First-principles data

Mo(110) with one threefold-site O atom per two top-layer Mo atoms (2×1 periodicity), surface Mo atom (bonded to 2 O and 10 Mo, and to N of the adsorbate; 1.0 Å below the adsorbate-free surface's top heavy atom) beside the adsorbed product of the step Ti(NMe2)4 → Ti(NMe2)3* + NMe2*, coverage = 0.89/nm2
functional: RPBE ΔSCF on r2SCAN+rVV10 geometries
remark: its lab check passed, but had no case like this; the product may have lower forms
Fermi-referenced Mo 3d5/2 XPS binding energy calibrated to a single measured peak: 228.35 eV
ΔE$_{B}$(Mo 3d5/2) relative to the substrate line: 0.46 eV